DFT results

surface reaction CH3C(CH3)O_ads → CH3CCH3_ads + O_ads on TiN(100), N/Ti termination by harmonic transition-state theory on RPBE//rev-vdW-DF2 => decadic logarithm of the forward rate coefficient in s⁻¹ at 200 °C 6.5, decadic logarithm of the forward rate coefficient in s⁻¹ at 300 °C 7.7, decadic logarithm of the forward rate coefficient in s⁻¹ at 400 °C 8.6, base-10 logarithm of the per-site reverse rate constant in s⁻¹ at 300 °C and unit coverages 12.0, log10 γ at 300 °C, γ = reaction probability per gas-surface collision -11.2
reaction cyclo[C(CH3)(O)CHCHCHCH]* → (MeCp)* + O* on Ru(0001) by harmonic transition-state theory on RPBE//rev-vdW-DF2 => decadic logarithm of the forward rate coefficient in s⁻¹ at 200 °C 9.7, decadic logarithm of the forward rate coefficient in s⁻¹ at 300 °C 10.3, decadic logarithm of the forward rate coefficient in s⁻¹ at 400 °C 10.6, base-10 logarithm of the per-site reverse rate constant in s⁻¹ at 300 °C and unit coverages -1.3
surface reaction SiCl2I_ads → SiClI_ads + Cl_ads on NiSi(111), Ni/Si termination by harmonic transition-state theory on r2SCAN+rVV10//rev-vdW-DF2 (remark: the same calculation in rev-vdW-DF2 missed its lab check on barriers) => decadic logarithm of the forward rate coefficient in s⁻¹ at 200 °C 10.0, decadic logarithm of the forward rate coefficient in s⁻¹ at 300 °C 10.5, decadic logarithm of the forward rate coefficient in s⁻¹ at 400 °C 10.8
reaction NH3* + Cl* → NH2* + HCl* on Mo/Si-terminated tetragonal MoSi2(110) by harmonic transition-state theory on RPBE//rev-vdW-DF2 => log10(k_f/s⁻¹) at 200 °C, per site at unit coverages -4.4, log10(k_f/s⁻¹) at 300 °C, per site at unit coverages -1.6, log10(k_f/s⁻¹) at 400 °C, per site at unit coverages 0.3, base-10 logarithm of the per-site reverse rate constant in s⁻¹ at 300 °C and unit coverages 10.0
SiCl3N(CH3)2* dissociation into SiCl2N(CH3)2* and Cl* on the Si-terminated C49-TiSi2(021) surface (a < c < b) by harmonic transition-state theory on rev-vdW-DF2 (remark: this method missed its lab check on barriers) => decadic logarithm of the forward rate coefficient in s⁻¹ at 200 °C 4.5, decadic logarithm of the forward rate coefficient in s⁻¹ at 300 °C 5.7, decadic logarithm of the forward rate coefficient in s⁻¹ at 400 °C 6.6, base-10 logarithm of the per-site reverse rate constant in s⁻¹ at 300 °C and unit coverages -2.6, log10 γ at 300 °C, γ = reaction probability per gas-surface collision -6.4
reaction AlH2(Cp)* → AlH2* + (Cp)* on Al-terminated RuAl(100) by harmonic transition-state theory on RPBE//rev-vdW-DF2 => decadic logarithm of the forward rate coefficient in s⁻¹ at 200 °C 5.0, decadic logarithm of the forward rate coefficient in s⁻¹ at 300 °C 6.4, decadic logarithm of the forward rate coefficient in s⁻¹ at 400 °C 7.3, base-10 logarithm of the per-site reverse rate constant in s⁻¹ at 300 °C and unit coverages 6.6, log10 γ at 300 °C, γ = reaction probability per gas-surface collision 0.0
elementary step CFO* + * → CO* + F* on Rh(111) by harmonic transition-state theory on rev-vdW-DF2 (remark: this method missed its lab check on barriers; the saddle is mainly another motion than the bond's breaking) => decadic logarithm of the forward rate coefficient in s⁻¹ at 200 °C 10.4, decadic logarithm of the forward rate coefficient in s⁻¹ at 300 °C 10.9, decadic logarithm of the forward rate coefficient in s⁻¹ at 400 °C 11.3, base-10 logarithm of the per-site reverse rate constant in s⁻¹ at 300 °C and unit coverages 3.0
the reaction MoH2(Cp)* → MoH2* + (Cp)* on Si-terminated Mo3Si(110) by harmonic transition-state theory on optB88-vdW//rev-vdW-DF2 (remark: the same calculation in rev-vdW-DF2 missed its lab check on barriers) => decadic logarithm of the forward rate coefficient in s⁻¹ at 200 °C -10.5, decadic logarithm of the forward rate coefficient in s⁻¹ at 300 °C -6.4, decadic logarithm of the forward rate coefficient in s⁻¹ at 400 °C -3.5, base-10 logarithm of the per-site reverse rate constant in s⁻¹ at 300 °C and unit coverages 7.5